Computed values

We ran RPBE on a 5-atom rhenium nucleus on clean WC(0001) (W-terminated) (lowest-energy structure found, unreacted with the surface) (remark: the same calculation in r2SCAN+rVV10 missed its lab check) and found that its energy gain per atom on clustering of isolated adatoms (positive if clustering is favorable) is 0.34 eV, its binding energy of one atom to the rest of the adsorbed cluster, relative to an isolated adatom (positive if bound) is 0.54 eV, its formation energy per atom relative to the bulk metal is 1.09 eV, its binding energy per atom relative to free atoms (positive = bound) is 5.95 eV and its fragmentation energy, N → 3 + 2 atoms, both fragments adsorbed is 1.53 eV.
We ran HSE06 on r²SCAN+rVV10 geometries on rock salt AlN with In on 4.17% of the cation sites and Lu on 4.17% of the cation sites (stress-free, one quasi-random Al44In2Lu2N48 cell) (remark: the same calculation in r2SCAN+rVV10 missed its lab check) and found that its E − Ewz is 350.0 meV per formula unit.